Compound & Space group & Functional & Magnetic moment [μB/atom] \\
\hline
Cd(NH3)I & R-3m & HSE06+D3 & 0.00 \\
Rb2PtSb2 & Cmcm & r²SCAN+rVV10 & 0.00 \\
Nb7Bi & Im-3m & r²SCAN & 0.00 \\
CaSnAs & P4/nmm & r²SCAN & 0.00 \\